## bare (0001)-oriented β-Si3N4 surface, surface N atom (bonded to 2 Si, and to Si of the adsorbate; 0.2 Å below the adsorbate-free surface's top heavy atom) beside reacted SiF4 (split into F3Si (on N and Si) and F (on Si)), adsorption density 0.67 nm⁻²
r2SCAN+rVV10 results
remark: the surface is metastable, as it has a lower form; other products may be lower
shortest N–Si bond: 1.75 Å
maximum bond distance r_max(N–Si): 1.78 Å
N(surface)-Si(adsorbate) bond distance: 1.67 Å

## 2×1-reconstructed Si(100) slab with both atoms of every dimer singly F-terminated, N atom (in H8NSi3; bonded to 3 Si) of reacted trisilylamine (split into FH8NSi3 (with F from the slab, with no bond to the surface) and H (on Si)), adsorption density 0.85 nm⁻²
r2SCAN+rVV10 results
remark: other products may be lower
shortest N–Si bond: 1.71 Å
maximum bond distance r_max(N–Si): 1.75 Å
height above the topmost non-hydrogen atom of the adsorbate-free surface: 2.0 Å